Computed values

Task: estimate the r²SCAN+U result for CrFeO6Te in P42nm.
Answer: calculated E_gap 1.67 eV

Task: estimate the r2SCAN result for grandidierite (Al3BMgO9Si).
Answer: theoretical density 2.93 g/cm³, E_compound − E_competing phases -14 meV/atom and energy of cohesion 6.40 eV atom⁻¹

Q: What does r2SCAN give for CrMgN4Zn2 in I-42m?
A: The volume is 11.4 Å³ per atom.

Task: estimate the r2SCAN result for Ba2LaO6Re in P21.
Answer: calculated E_gap 0.32 eV

Q: What does r2SCAN give for a (21-30) slab of Co2Hf in P63/mmc?
A: The work function φ is 4.00 eV.

Task: estimate the r²SCAN+rVV10 result for CdS3Zn2 in Cc.
Answer: magnetic moment 0.00 Bohr magnetons per atom

Q: What does r2SCAN give for Au2Mo3Ta in P21/m?
A: The E_f is -0.02 eV atom⁻¹.

Task: estimate the r2SCAN result for B2GeRu5W2 in P4/mbm.
Answer: E_f -0.28 eV atom⁻¹